Formula  Space group  Functional  N(E) within ~0.4 eV of E$_{F}$ [states/eV per atom]
MoNi$_{2}$Cu  P4/mmm, #123  DFT-r2SCAN  0.778